Task: estimate the r²SCAN+rVV10 result for C16H12N2O [P1].
Answer: bulk/shear modulus ratio 2.98, longitudinal speed of sound 3.41 km/s, transverse sound velocity 1.64 km/s, average elastic wave velocity v_m 1.85 km/s, Debye temperature θ_D 253 K and glass limit of κ_lat 0.79 W/(m K)

Task: estimate the r²SCAN+rVV10 result for BaSrCuAl [R3m] (remark: metallic, and in good metals electrons carry most of the heat).
Answer: bulk/shear modulus ratio 3.57, longitudinal speed of sound 2.40 km/s, transverse sound velocity 1.08 km/s, average elastic wave velocity v_m 1.22 km/s, Debye temperature θ_D 110 K and glass limit of κ_lat 0.23 W/(m K)

Q: What does DFT-r2SCAN give for BaIr2Si2 [P21/c] (remark: metallic, and in good metals electrons carry most of the heat)?
A: The bulk/shear modulus ratio is 2.61, the longitudinal speed of sound is 4.57 km/s, the transverse sound velocity is 2.30 km/s, the average elastic wave velocity v_m is 2.58 km/s, the Debye temperature θ_D is 280 K and the glass limit of κ_lat is 0.68 W/(m K).

Q: What does DFT-r2SCAN give for ordered Mg0.5Zn0.5Au3 [P4/mmm] (remark: metallic, and in good metals electrons carry most of the heat)?
A: The bulk/shear modulus ratio is 6.21, the longitudinal speed of sound is 3.26 km/s, the transverse sound velocity is 1.19 km/s, the average elastic wave velocity v_m is 1.35 km/s, the Debye temperature θ_D is 156 K and the glass limit of κ_lat is 0.47 W/(m K).

Task: estimate the r²SCAN+U result for AgNiCo3O8 [C2/m].
Answer: bulk/shear modulus ratio 2.38, longitudinal speed of sound 5.34 km/s, transverse sound velocity 2.77 km/s, average elastic wave velocity v_m 3.10 km/s, Debye temperature θ_D 410 K and glass limit of κ_lat 1.2 W/(m K)

Task: estimate the DFT-r2SCAN result for ScInIrO6 [P-31c].
Answer: bulk/shear modulus ratio 2.34, longitudinal speed of sound 6.14 km/s, transverse sound velocity 3.20 km/s, average elastic wave velocity v_m 3.58 km/s, Debye temperature θ_D 468 K and glass limit of κ_lat 1.3 W/(m K)

Q: What does DFT-r2SCAN give for Ba5(AsO4)3S [P21/m]?
A: The bulk/shear modulus ratio is 2.24, the longitudinal speed of sound is 4.37 km/s, the transverse sound velocity is 2.31 km/s, the average elastic wave velocity v_m is 2.58 km/s, the Debye temperature θ_D is 293 K and the glass limit of κ_lat is 0.73 W/(m K).

Task: estimate the DFT-r2SCAN result for NiV2S4 [C2/m].
Answer: bulk/shear modulus ratio 1.48, longitudinal speed of sound 6.02 km/s, transverse sound velocity 3.59 km/s, average elastic wave velocity v_m 3.97 km/s, Debye temperature θ_D 469 K and glass limit of κ_lat 1.2 W/(m K)